formula & symmetry & system & functional & mean atomic volume [Å³/atom] \\
\hline
Ga$_2$AlAs$_3$ & Imm2 & +2% biaxial strain in the (001) plane & GFN1-xTB (tight binding) & 23.6 \\
GeBi$_3$InSe$_7$ & P3m1 & - & rVV10 & 28.2 \\
CuZn$_4$O$_5$ & I-4m2 & - & r2SCAN & 11.8 \\
NaAg$_3$H$_4$ & Pmmm & - & PBE & 11.3 \\